First-principles data

## clean Cu(111) surface, MoO2Cl2 adsorbed, 0.88 nm² cell
r²SCAN+rVV10 results
non-dissociative adsorption energy (negative if bound): -1.45 eV

## gas-phase dissociative ionization e⁻ + Ta(NtBu)(NH2)3 → Ta(NtBu)(NH2)2⁺ + NH2 + 2 e⁻
r²SCAN-D4//ωB97X-D3(BJ) results
remark: not checked against measurements
thermodynamic threshold energy at 0 K: 10.51 eV

## bare Mo(110) versus hydroxylated monoclinic ZrO2(-111), with 4.5 bridging OH per nm², initial uptake of MoO2Cl2 after the inhibitor butylphosphonic acid (100 Pa; a layer with a one-molecule gap in each cell wherever it stays), precursor at 10 Pa
transition-state theory on r²SCAN+rVV10 (no better than guessing on published processes) results
remark: this method missed its lab check on sticking probabilities; first steps on ideal surfaces, not a film's selectivity; this approach missed its lab check on selectivity; uptake on ZrO2 is rough
orders of magnitude by which uptake on Mo(110) is faster than on ZrO$_{2}$ at 250 °C: 0.3

## gaseous SiCl2F2, 10 Pa in 100 Pa of N2
unimolecular rate theory on ωB97M-V//PBE0-D3(BJ) results
remark: this method missed its lab check on main-group rates
common logarithm of the upper bound to the total one-step unimolecular thermal decomposition rate in s⁻¹ at 100 °C: -50.8
common logarithm of the upper bound to the total one-step unimolecular thermal decomposition rate in s⁻¹ at 200 °C: -36.7
common logarithm of the upper bound to the total one-step unimolecular thermal decomposition rate in s⁻¹ at 300 °C: -27.7
common logarithm of the upper bound to the total one-step unimolecular thermal decomposition rate in s⁻¹ at 400 °C: -21.4